{"compound": "dissociation of gaseous Cu(OAc) into Cu and OAc", "method": "r2SCAN-D4//ωB97X-D3(BJ)", "remark": "not checked against measurements", "bond dissociation energy (BDE) at 0 K [eV]": 3.14}
{"compound": "the gas-phase dissociation HNsBu2 → CH3CH2CH(CH3)NHC(CH3)CH2CH3 + H", "system": "parent molecule: di-sec-butylamine", "method": "r2SCAN-D4//ωB97X-D3(BJ)", "remark": "not checked against measurements", "bond dissociation energy (BDE) at 0 K [eV]": 3.56}
{"compound": "removal of one nitrogen atom from an isolated BrCN molecule to leave CBr", "system": "parent molecule: cyanogen bromide", "method": "PBE0-D3(BJ)//ωB97X-D3(BJ)", "remark": "not checked against measurements", "bond dissociation energy (BDE) at 0 K [eV]": 8.01}
{"compound": "removal of one oxygen atom from an isolated MoO₂Cl₂(OH₂) molecule to leave MoOCl₂(OH₂)", "method": "ωB97M-V//ωB97X-D3(BJ)", "remark": "not checked against measurements", "bond dissociation energy (BDE) at 0 K [eV]": 5.31}
{"compound": "gas-phase dissociation InEt2(hmds) → InEt(hmds) + C2H5", "system": "hmds: bis(trimethylsilyl)amido", "method": "r2SCAN-D4//ωB97X-D3(BJ)", "remark": "not checked against measurements", "bond dissociation energy (BDE) at 0 K [eV]": 2.13}
{"compound": "gas-phase dissociation AlCl2(OEt) → AlCl2 + OEt", "method": "r2SCAN-D4//ωB97X-D3(BJ)", "remark": "not checked against measurements; a structure keeps a stray imaginary mode", "bond dissociation energy (BDE) at 0 K [eV]": 4.52}
{"compound": "dissociation of gaseous W(C₂H₄)(CO)₄ into W(CO)₄ and C₂H₄", "method": "B2GP-PLYP-D3(BJ)//ωB97X-D3(BJ)", "remark": "not checked against measurements", "bond dissociation energy (BDE) at 0 K [eV]": 1.79}
{"compound": "gas-phase dissociation Ta(NtBu)Br3 → TaBr3 + NtBu", "method": "r2SCAN-D4//ωB97X-D3(BJ)", "remark": "not checked against measurements; a ground state's spin is unsure", "bond dissociation energy (BDE) at 0 K [eV]": 6.27}
{"compound": "dissociation of gaseous W(CO)₄(N₂) into W(CO)₄ and N₂", "method": "B2GP-PLYP-D3(BJ)//ωB97X-D3(BJ)", "remark": "not checked against measurements", "bond dissociation energy (BDE) at 0 K [eV]": 1.11}
{"compound": "removal of one fluorine atom from an isolated SiF₄ molecule to leave SiF₃", "method": "ωB97M-V//ωB97X-D3(BJ)", "remark": "not checked against measurements", "bond dissociation energy (BDE) at 0 K [eV]": 7.02}
{"compound": "the gas-phase dissociation SiH2(tBu) → SiH2 + tBu", "method": "PBE0-D3(BJ)//ωB97X-D3(BJ)", "remark": "not checked against measurements", "bond dissociation energy (BDE) at 0 K [eV]": 2.42}
{"compound": "removal of one oxygen atom from an isolated WO₂Br₂ molecule to leave WOBr₂", "method": "r2SCAN-D4//ωB97X-D3(BJ)", "remark": "not checked against measurements; a ground state's spin is unsure", "bond dissociation energy (BDE) at 0 K [eV]": 7.30}
{"compound": "the gas-phase dissociation SiMe3(NHMe) → SiMe3 + NHMe", "method": "r2SCAN-D4//ωB97X-D3(BJ)", "remark": "not checked against measurements", "bond dissociation energy (BDE) at 0 K [eV]": 4.00}
{"compound": "the gas-phase dissociation RhClBr → RhCl + Br", "method": "B2GP-PLYP-D3(BJ)//ωB97X-D3(BJ)", "remark": "not checked against measurements", "bond dissociation energy (BDE) at 0 K [eV]": 2.49}
{"compound": "the gas-phase dissociation MeCpH → MeCp + H", "system": "parent molecule: 1-methylcyclopentadiene", "method": "PBE0-D3(BJ)//ωB97X-D3(BJ)", "remark": "not checked against measurements", "bond dissociation energy (BDE) at 0 K [eV]": 3.26}
{"compound": "removal of one chlorine atom from an isolated BClI₂ molecule to leave BI₂", "method": "B2GP-PLYP-D3(BJ)//ωB97X-D3(BJ)", "remark": "not checked against measurements", "bond dissociation energy (BDE) at 0 K [eV]": 4.89}